Simulation summary

La9Pt26B10 (space group I4mm); r2SCAN; net magnetic moment μ 0.00 Bohr magnetons per atom
TlHg3TiTa3O14 (space group R-3m); r²SCAN+rVV10; net magnetic moment μ 0.00 Bohr magnetons per atom
Cs-K-Cu-Ag compound Cs2KCu44Ag6 (space group P3); r2SCAN; net magnetic moment μ 0.00 Bohr magnetons per atom
Na3(CO3)F (space group R-3c); r²SCAN+rVV10; net magnetic moment μ 0.00 Bohr magnetons per atom
magnesium cobalt aluminum oxide (Mg2CoAl3O8) (space group R-3m); r²SCAN+rVV10; net magnetic moment μ 0.00 Bohr magnetons per atom
TlInTeO6 (space group P321); r²SCAN+rVV10; net magnetic moment μ 0.00 Bohr magnetons per atom
Tc3GeAs6 (space group R-3m); r²SCAN+rVV10; net magnetic moment μ 0.00 Bohr magnetons per atom
Lu-Cu-Ga compound Lu2CuGa3 (space group P3m1); r2SCAN; net magnetic moment μ 0.00 Bohr magnetons per atom